Computed values

AuInGeS$_4$ (I$\bar{4}$) by r2SCAN → formation enthalpy -0.41 eV atom⁻¹
Co$_2$TaAl (P4/mmm) by PET-OMat-S (machine-learned potential) → C44 99.93 GPa, ν$_H$ 0.314, polycrystalline P-wave velocity 5.336 km/s, isotropic aggregate V$_S$ 2.778 km/s, Debye temperature from elastic constants 394.7 K